First-principles data

[MACE-MPA-0 (machine-learned potential)] MnFe3Si4 (R3): wavenumber of the lowest-lying optical phonon at the Brillouin zone centre (negative if imaginary) = 161.9 cm^-1
[SevenNet-0 (machine-learned potential)] Al2Si2O7 (P2_1/m): wavenumber of the lowest-lying optical phonon at the Brillouin zone centre (negative if imaginary) = 133.2 cm^-1
[PET-OMat-S (machine-learned potential)] Ni3Cu3Sn2 (Pmmm): wavenumber of the lowest-lying optical phonon at the Brillouin zone centre (negative if imaginary) = 91.03 cm^-1
[EAM (force field)] Fe2CoPt3 (P2/m): wavenumber of the lowest-lying optical phonon at the Brillouin zone centre (negative if imaginary) = 59.35 cm^-1
[MACE-MPA-0 (machine-learned potential)] NiAgCo3 (Cm): wavenumber of the lowest-lying optical phonon at the Brillouin zone centre (negative if imaginary) = 104.6 cm^-1
[PET-OMat-S (machine-learned potential)] MnPt2Sb (Fm-3m): wavenumber of the lowest-lying optical phonon at the Brillouin zone centre (negative if imaginary) = 48.56 cm^-1
[MACE-MPA-0 (machine-learned potential)] Hf2ScN (P6_3/mmc): wavenumber of the lowest-lying optical phonon at the Brillouin zone centre (negative if imaginary) = 34.69 cm^-1
[PBEsol] La3NbO7 (Pnma): wavenumber of the lowest-lying optical phonon at the Brillouin zone centre (negative if imaginary) = 29.99 cm^-1, average electronic part of the relative permittivity = 5.037, static refractive index n(0) averaged over directions = 2.244
[HSE06] YGeSi (Cmcm): wavenumber of the lowest-lying optical phonon at the Brillouin zone centre (negative if imaginary) = 81.23 cm^-1
[r²SCAN+D3(BJ)] C22H4F8O2 (P-1), under 4 GPa: wavenumber of the lowest-lying optical phonon at the Brillouin zone centre (negative if imaginary) = 54.32 cm^-1
[PET-OMat-S (machine-learned potential)] HgZnSeTe (R3m): wavenumber of the lowest-lying optical phonon at the Brillouin zone centre (negative if imaginary) = 29.03 cm^-1
[PBEsol] Rb2InH5 (P4/mmm): wavenumber of the lowest-lying optical phonon at the Brillouin zone centre (negative if imaginary) = 53.31 cm^-1, average electronic part of the relative permittivity = 3.589, static refractive index n(0) averaged over directions = 1.894
[PBEsol] CaScAu (P-62m): wavenumber of the lowest-lying optical phonon at the Brillouin zone centre (negative if imaginary) = -43.68 cm^-1
[PET-OMat-S (machine-learned potential)] ScNbMnFe (P4_2/mmc): wavenumber of the lowest-lying optical phonon at the Brillouin zone centre (negative if imaginary) = 117.7 cm^-1
[r²SCAN+rVV10] NbSiC2 (R3m): wavenumber of the lowest-lying optical phonon at the Brillouin zone centre (negative if imaginary) = -46.79 cm^-1
[PBEsol] OsSbP (Pmn2_1): wavenumber of the lowest-lying optical phonon at the Brillouin zone centre (negative if imaginary) = 99.29 cm^-1
[MACE-MPA-0 (machine-learned potential)] Sr5CaO6 (C2/m): wavenumber of the lowest-lying optical phonon at the Brillouin zone centre (negative if imaginary) = 105.2 cm^-1
[PET-OMat-S (machine-learned potential)] Hg2Mg2SeTe3 (P3m1): wavenumber of the lowest-lying optical phonon at the Brillouin zone centre (negative if imaginary) = 20.64 cm^-1
[EAM (force field)] Fe3Cu2 (P-3m1): wavenumber of the lowest-lying optical phonon at the Brillouin zone centre (negative if imaginary) = 119.9 cm^-1
[r²SCAN+D3(BJ)] C2H6Cd (P2_1/c), under 2 GPa: wavenumber of the lowest-lying optical phonon at the Brillouin zone centre (negative if imaginary) = 35.36 cm^-1
[MACE-MPA-0 (machine-learned potential)] Y2Pt3PdAl2 (P3m1): wavenumber of the lowest-lying optical phonon at the Brillouin zone centre (negative if imaginary) = 58.11 cm^-1
[PET-MAD-S 1.6 (machine-learned potential)] Mg2Pb2ZnSe5 (Imm2): wavenumber of the lowest-lying optical phonon at the Brillouin zone centre (negative if imaginary) = -41.54 cm^-1
[LDA] gray As (R-3m), +2% uniaxial strain along [1-100], other dimensions held: wavenumber of the lowest-lying optical phonon at the Brillouin zone centre (negative if imaginary) = 151.2 cm^-1
[PBEsol] Li3AcAs2 (P-3m1): wavenumber of the lowest-lying optical phonon at the Brillouin zone centre (negative if imaginary) = 94.17 cm^-1